Calculated properties

- FeY2C2 (C2/m, No. 12), spins ferromagnetic: r²SCAN density of states within about 0.2 eV of the Fermi level 0.535 states/eV per atom, spin polarisation near the Fermi level -4.45 %, largest spin moment on one atom 1.299 μB
- Y4Co4InGa (C2), no spin: HISS density of states within about 0.2 eV of the Fermi level 0.403 states/eV per atom, energy relative to the ferromagnetic start 1034 meV per Co atom
- Ag4CuNiSn2 (Pm), +1% uniaxial strain along [100]: BLYP (remark: doubtful: it relaxed to a cell whose proportions differ from the given one's by over 8%) density of states within about 0.2 eV of the Fermi level 0.394 states/eV per atom, energy relative to the unstrained cell 0.243 meV/atom, uniaxial stress, positive in tension 0.315 GPa
- IrMo3Ta4 (Pmmm, No. 47), +2.4% biaxial strain in the (001) plane: HSE06 density of states within about 0.2 eV of the Fermi level 0.492 states/eV per atom, energy relative to the unstrained cell 20.07 meV/atom, mean in-plane stress, positive in tension 7.603 GPa
- L12 Pt3Ti, -1% uniaxial strain along [110]: PBEsol (remark: doubtful) density of states within about 0.2 eV of the Fermi level 0.445 states/eV per atom, mean Fermi velocity 2.455 10⁵ m/s
- Cu2NiCo3 (P4mm, No. 99), +0.5% biaxial strain in the (001) plane: PBEsol density of states within about 0.2 eV of the Fermi level 0.985 states/eV per atom, spin polarisation near the Fermi level -66.64 %, largest spin moment on one atom 1.609 μB, energy relative to the unstrained cell 0.354 meV/atom, mean in-plane stress, positive in tension 1.074 GPa
- Al5Pt2Ti (I4/mmm, No. 139), +2.4% uniaxial strain along [100], other dimensions held: MN12-L density of states within about 0.2 eV of the Fermi level 0.282 states/eV per atom
- AuPt5P (P4/mmm, No. 123): HSE06 density of states within about 0.2 eV of the Fermi level 0.469 states/eV per atom
- MnCuSrGe2 (I-4m2, No. 119): TM density of states within about 0.2 eV of the Fermi level 0.441 states/eV per atom, spin polarisation near the Fermi level -3.58 %, largest spin moment on one atom 3.421 μB
- WHfN (P4/nmm, No. 129): HSE06 density of states within about 0.2 eV of the Fermi level 0.355 states/eV per atom, shear modulus (Hill average) 162.5 GPa, Young's modulus (Hill average) 410.5 GPa, elastic constant C11 522.3 GPa, elastic constant C12 165.9 GPa, elastic constant C13 183.1 GPa
- TaTi3P4 (C2), at 4 GPa: r²SCAN density of states within about 0.2 eV of the Fermi level 0.858 states/eV per atom
- TiSnS2Se2 (C2/m), +1.6% biaxial strain in the (100) plane, other dimensions held: rVV10 density of states within about 0.2 eV of the Fermi level 0.303 states/eV per atom, energy relative to the unstrained cell 4.839 meV/atom, mean in-plane stress, positive in tension 1.947 GPa
- Cu2Hf2GeSiSb2 (P-4m2, No. 115): HSE06 density of states within about 0.2 eV of the Fermi level 0.121 states/eV per atom, shear modulus (Hill average) 59.27 GPa, Young's modulus (Hill average) 150.3 GPa, elastic constant C11 197.9 GPa, elastic constant C12 78.98 GPa, elastic constant C13 78.27 GPa
- β-Cr2N (P-31m): rMS-RPBEl density of states within about 0.2 eV of the Fermi level 1.027 states/eV per atom
- Ga2CuIr2CrTi2 (P-4m2, No. 115): PBEsol density of states within about 0.2 eV of the Fermi level 0.535 states/eV per atom, spin polarisation near the Fermi level -43.88 %, largest spin moment on one atom 1.233 μB
- B2 MnNi (Pm-3m, No. 221), +0.5% biaxial strain in the (001) plane: r²SCAN density of states within about 0.2 eV of the Fermi level 0.519 states/eV per atom, mean Fermi velocity 4.218 10⁵ m/s, spin polarisation near the Fermi level -38.31 %, largest spin moment on one atom 3.889 μB, orbital moment of the most magnetic element 0.002 μB, energy relative to the unstrained cell 0.382 meV/atom
- Ir3MnLa2P4 (P-4m2, No. 115): LDA density of states within about 0.2 eV of the Fermi level 0.469 states/eV per atom
- GaAuNb (P6_3/mmc, No. 194): SCAN density of states within about 0.2 eV of the Fermi level 0.561 states/eV per atom
- AlCuRu2 (P4/mmm, No. 123): PBEsol density of states within about 0.2 eV of the Fermi level 0.831 states/eV per atom, shear modulus (Hill average) 110.4 GPa, Young's modulus (Hill average) 286.1 GPa, elastic constant C11 433.1 GPa, elastic constant C12 73.32 GPa, elastic constant C13 194.6 GPa
- diniobium nitride (Nb2N) (I4_1/amd, No. 141): r²SCAN density of states within about 0.2 eV of the Fermi level 0.448 states/eV per atom
- Mo5Ta2Ti (I4/mmm, No. 139), +1.6% uniaxial strain along [110]: revTPSS density of states within about 0.2 eV of the Fermi level 0.787 states/eV per atom
- Al2NiCuCo4 (Cmmm, No. 65): PBEsol density of states within about 0.2 eV of the Fermi level 1.331 states/eV per atom, spin polarisation near the Fermi level -67.18 %, largest spin moment on one atom 1.083 μB, magnetocrystalline anisotropy (positive for an easy axis) -0.035 meV/atom, magnetocrystalline anisotropy per volume (positive for an easy axis) -0.511 MJ/m³, orbital moment of the most magnetic element 0.066 μB
- Al4AgIrSc2 (Amm2, No. 38), -1% biaxial strain in the (010) plane: PBEsol density of states within about 0.2 eV of the Fermi level 0.462 states/eV per atom, energy relative to the unstrained cell 2.109 meV/atom, mean in-plane stress, positive in tension -1.864 GPa
- La2Cd2Ge (Cmcm), +1.5% uniaxial strain along [100]: r²SCAN density of states within about 0.2 eV of the Fermi level 0.803 states/eV per atom
- Au3W (P6_3/mmc, No. 194): PBEsol density of states within about 0.2 eV of the Fermi level 0.873 states/eV per atom
- PtAg (R-3m): rSCAN density of states within about 0.2 eV of the Fermi level 0.619 states/eV per atom, mean Fermi velocity 5.840 10⁵ m/s
- ZrTiTe4 (P2/m), +2.4% biaxial strain in the (100) plane: HSE06+D3(BJ) (remark: doubtful: the average over energy may be far from the value at the Fermi level itself, and can even change the other way) density of states within about 0.2 eV of the Fermi level 0.182 states/eV per atom
- Al2Co3Ta3 (R32, No. 155): LDA density of states within about 0.2 eV of the Fermi level 0.760 states/eV per atom
- 3R-tantalum disulfide, +1% biaxial strain in the (0001) plane: LDA density of states within about 0.2 eV of the Fermi level 0.785 states/eV per atom, mean Fermi velocity 2.755 10⁵ m/s, energy relative to the unstrained cell 2.786 meV/atom, mean in-plane stress, positive in tension 2.684 GPa
- SnPt5Mg (P4/mmm, No. 123): PBEsol density of states within about 0.2 eV of the Fermi level 0.668 states/eV per atom, shear modulus (Hill average) 74.72 GPa, Young's modulus (Hill average) 198.1 GPa, elastic constant C11 261.3 GPa, elastic constant C12 164.2 GPa, elastic constant C13 148.5 GPa
- InZnSr6 (Cmmm, No. 65): r²SCAN density of states within about 0.2 eV of the Fermi level 0.830 states/eV per atom
- Ca2Au4GaGe3 (P-4m2), on the lattice of Ba2Au4GaGe3: PBEsol+SOC density of states within about 0.2 eV of the Fermi level 0.448 states/eV per atom